Within transition-state theory on PBEsol with r2SCAN+rVV10's prefactor, a single copper adatom on copper (111) with bismuth on a quarter of the top-layer lattice sites (remark: not checked against measurements; the added element's arrangement is assumed) is found to have a surface-diffusion hop rate per path, lowest-barrier direction, 25 °C of 80000 s⁻¹, a surface-diffusion hop rate per path, lowest-barrier direction, 100 °C of 2.5e+06 s⁻¹, a surface-diffusion hop rate per path, lowest-barrier direction, 250 °C of 1.3e+08 s⁻¹ and a surface-diffusion hop rate per path, lowest-barrier direction, 400 °C of 1.1e+09 s⁻¹.